Calculated properties

a shorted capacitor of tetragonal (P4mm) KNbO3 (001) between Pd(001) electrodes, 16 cation planes thick, ending in NbO2 below and KO above, fcc Pd strained to fit the film, abrupt single-domain model, polarized toward the top interface; PBEsol on r2SCAN+rVV10 geometries (remark: the same calculation in HSE06 missed its lab check; carriers spilled into the film in r2SCAN+rVV10, so barriers and fields reflect a pinned band edge, not the interface); electron barrier (interface that the polarization points away from): -0.15 eV; electron barrier (interface that the polarization points toward): 0.33 eV; hole barrier (interface that the polarization points away from): 1.70 eV; hole barrier (interface that the polarization points toward): 1.23 eV
interstitial H in amorphous Ga-Zn-O with an Ga/Zn atomic ratio of 1/2, number of atoms: 156, sample index: 5, Fermi level: CBM, reference: ½H2; DD-PBE0 (remark: a learned potential made the glass; not checked against measurements; includes a lasting rearrangement of the glass); formation energy at the most stable site (charge -1, as a hydroxyl beside two trapped electrons): -0.95 eV